Mn substituting for Ru at the RuAl(110)/Ti-terminated TiN(111) coincidence interface, substituting on the most compressed Ru site, one solute atom per 1.64 nm², matched at 13:21 surface cells, rotated by 11.3°, TiN strained by 1.7% and -1.2% | DFT-r2SCAN (remark: not checked against measurements; an idealized interface, with no sites tried inside the TiN) | impurity segregation energy with respect to a substitutional lattice site in bulk RuAl (negative if bound): 0.25 eV
Ru_Al substitutional defect at the RuAl(110)/Ti(0001) coincidence-lattice interface, one antisite atom per 1.26 nm², matched at 10:18 surface cells, rotated by 5.3°, Ti strained by -2.2% and -4.2% | RPBE (remark: not checked against measurements; an idealized interface, with no sites tried inside the Ti; a lower structure may exist; a lower, rearranged form isn't counted) | min E_seg vs. substitutional solute in bulk RuAl (E_seg < 0: segregation favored): -0.74 eV
Al substituting for Ru at the Σ5 (310)[001] symmetric tilt grain boundary in RuAl with the CsCl structure, substituting on the most open Ru site, one antisite atom per 0.84 nm² | DFT-r2SCAN (remark: not checked against measurements) | impurity segregation energy with respect to a substitutional lattice site in bulk RuAl (negative if bound): -1.10 eV
Ru substituting for Al at the RuAl(110)/Ta-terminated WC-type TaN(0001) coincidence interface, one antisite atom per 1.51 nm², matched at 6:10 surface cells, rotated by 24.7°, TaN strained by 1.6% and -0.5% | DFT-PBEsol (remark: not checked against measurements; an idealized interface, with no sites tried inside the TaN) | min E_seg vs. substitutional solute in bulk RuAl (E_seg < 0: segregation favored): -1.07 eV